Computed values

We ran r2SCAN+rVV10 shifted to the HSE06 gap on C15H9ClN4O in P-1 and found that its calculated onset above band gap is 0.04 eV, its onset of direct absorption at 10 per μm is 2.72 eV, its direct absorption at 589 nm is 0.00 per μm and its efficiency of an ideal solar cell 0.5 μm thick by direct absorption is 7.6 %. When Na3LuCl6 in R-3 is calculated with r2SCAN+rVV10 shifted to the HSE06 gap, the refractive index at long wavelengths is 1.65, the electronic permittivity is 2.73, the refractive index at 589 nm is 1.68, the birefringence at long wavelengths is 0.010, the birefringence at 589 nm is 0.011 and the Abbe number is 44. We ran r2SCAN on Li2CrTi2S6 in C2/m and found that its largest spin moment within a sphere is 2.70 μB. We ran r2SCAN on LaYZnGa in F-43m and found that its reflectance (450 nm) is 63 %, its reflectance (550 nm) is 58 %, its reflectance (633 nm) is 55 % and its reflectance (650 nm) is 56 %. We ran r2SCAN on CuVO3 in Im-3 and found that its magnetic moment is 0.0 μB/atom. When Y2ScFe9 in R-3m is calculated with r2SCAN, the formation energy is 0.0 eV/atom. We ran r2SCAN+rVV10 on Pb(SCN)2 in C2/c and found that its electrons per atom (filled shells, Pb 6s) is 1.9, its band centre from the valence band top (filled shells, Pb 6s) is -6.32 eV, its electrons per atom (filled shells, Pb 6p) is 1.1, its band centre from the valence band top (filled shells, Pb 6p) is -4.06 eV, its electrons per atom (filled shells, C 2p) is 2.1 and its band centre from the valence band top (filled shells, C 2p) is -4.29 eV. We ran r2SCAN on Pd8Ge in I4/mmm and found that its unscreened plasma energy of free electrons is 5.23 eV, its least unscreened plasma energy over polarisations is 5.08 eV, its plasmonic quality −ε1/ε2 at 633 nm is 0.63, its sunlight absorbed by an opaque piece is 28 %, its daylight through a 10 nm film is 24 % and its mean interband ε2 from 800 to 2500 nm is 53. When Ni8Pt2Zn in C2/m is calculated with r2SCAN, the site moments (Pt) is 0.30 μB and the site moments (Zn) is -0.04 μB. When Mg2Rh3Sb in P-3m1 is calculated with r2SCAN, the mean Bader charge (Mg) is 1.60 e, the mean Bader charge (Rh) is -1.18 e and the mean Bader charge (Sb) is 0.34 e. We ran r2SCAN on Sc7As3 in P63mc and found that its electrons per atom (filled shells, Sc 3d) is 1.9, its band centre from the Fermi level (filled shells, Sc 3d) is -1.54 eV, its electrons per atom (filled shells, As 4s) is 1.6, its band centre from the Fermi level (filled shells, As 4s) is -11.69 eV, its electrons per atom (filled shells, As 4p) is 4.1 and its band centre from the Fermi level (filled shells, As 4p) is -3.73 eV. We ran r2SCAN on Ti3Sn in I4/mmm and found that its colour CIELAB (L*) is 78, its colour CIELAB (a*) is 0.00, its colour CIELAB (b*) is 3 and its colour CIELAB (C*) is 3. When LaPd4Au in Cmmm is calculated with r2SCAN, the mean Bader charge (La) is 1.74 e, the mean Bader charge (Pd) is -0.32 e and the mean Bader charge (Au) is -0.48 e. When Ta2Mo5 in R-3m is calculated with r2SCAN, the elastic constant (C11) is 401 GPa, the elastic constant (C12) is 175 GPa, the elastic constant (C13) is 197 GPa, the elastic constant (C33) is 360 GPa, the elastic constant (C44) is 133 GPa and the elastic constant (C14) is -26.1 GPa. We ran r2SCAN on ZnPtTeO6 in P42nm and found that its gap slope with pressure is 29.7 meV/GPa, its calculated gap slope with log volume is -6.14 eV, its calculated least direct gap slope with log volume is -6.14 eV and its hydrostatic bulk modulus is 207 GPa. When SrLa2F8 in Cm is calculated with r2SCAN, the quadrupole coupling size (La) is 66.7 MHz and the highest NQR line (La) is 14.2 MHz. When Ba5Al2As6 in Pbam is calculated with r2SCAN+rVV10, the electron mass (along c) is 0.26 m_e, the electron mass (along b) is 0.38 m_e and the electron mass (along a) is 1.3 m_e. We ran r2SCAN on MgFe6Sn6 in P6/mmm and found that its unscreened plasma energy of free electrons is 1.96 eV, its least unscreened plasma energy over polarisations is 1.74 eV, its lowest plasmon is 15.51 eV, its sunlight absorbed by an opaque piece is 44 %, its daylight through a 10 nm film is 19 % and its width of hyperbolic range is 0.00 eV. When LiSH in Ama2 is calculated with r2SCAN, the field gradient Vzz (Li) is -0.019 ×10²¹ V/m², the field gradient's asymmetry (Li) is 0.19, the quadrupole coupling size (Li) is 0.019 MHz, the highest NQR line (Li) is 0.009 MHz, the field gradient Vzz (H) is 2.27 ×10²¹ V/m² and the field gradient's asymmetry (H) is 0.02. We ran r2SCAN on Ca3Ag3Sb2As in P-62m and found that its shear modulus is 34.5 GPa, its Young's modulus is 86.3 GPa, its Poisson ratio is 0.25, its density is 5.91 g/cm³, its hydrostatic bulk modulus is 57.7 GPa and its universal anisotropy index is 0.01. When Zr2BSe in R-3m is calculated with r2SCAN, the interband ε2 (0.5 eV) is 0.09, the interband ε2 (0.75 eV) is 3.3, the interband ε2 (1 eV) is 5.5, the interband ε2 (1.25 eV) is 5.7, the interband ε2 (1.5 eV) is 7.9 and the interband ε2 (2 eV) is 10. When CaNiCuSi2 in I-4m2 is calculated with r2SCAN, the width of hyperbolic range is 0.00 eV and the mean interband ε2 from 800 to 2500 nm is 21. When ordered SrPt2Sn0.5Si1.5 in P-4m2 is calculated with r2SCAN, the mean Bader basin volume (Sr) is 17.1 Å³, the mean Bader basin volume (Pt) is 24.8 Å³, the mean Bader basin volume (Sn) is 18.5 Å³ and the mean Bader basin volume (Si) is 14.2 Å³. When Mn3B7O13Br in F-43c is calculated with r2SCAN+U, the density is 3.80 g/cm³. When Cs4AgAu3 in Pmm2 is calculated with r2SCAN, the resistivity times mean free path along worst axis is 907 ×10⁻¹⁶ Ω m². When CuSe6F2 in P-1 is calculated with r2SCAN+rVV10, the largest spin moment within a sphere is 0.54 μB. We ran r2SCAN on Ba2Mg3Ga in R-3m and found that its quadrupole coupling size (Mg) is 1.71 MHz, its highest NQR line (Mg) is 0.503 MHz, its field gradient Vzz (Ga) is 4.74 ×10²¹ V/m², its field gradient's asymmetry (Ga) is 0.00, its quadrupole coupling size (Ga) is 19.6 MHz and its highest NQR line (Ga) is 9.80 MHz. We ran r2SCAN shifted to the HSE06 gap on SmCoH6 in R-3m and found that its refractive index at 589 nm (across c) is 2.54 and its refractive index at 589 nm (along c) is 2.62. When SrAlOsO5 in C2/c is calculated with r2SCAN, the distance to the next valence band of its spin is 0.00 eV. We ran r2SCAN+rVV10 on AgTeCl in C2/m and found that its mean Bader charge (Ag) is 0.42 e, its mean Bader charge (Te) is 0.18 e and its mean Bader charge (Cl) is -0.59 e. We ran HSE06 on Ca2HoUO6 in R3 (remark: 4f moments left out) and found that its sizes of the largest moments within atomic spheres (U) is 0.88 μB. We ran r2SCAN+rVV10 on Pr2BC in C2/m and found that its electrons per atom (filled shells, Pr 5d) is 2.0, its band centre from the Fermi level (filled shells, Pr 5d) is -1.96 eV, its electrons per atom (filled shells, B 2p) is 2.3, its electrons per atom (filled shells, C 2p) is 3.2 and its band centre from the Fermi level (filled shells, C 2p) is -3.14 eV.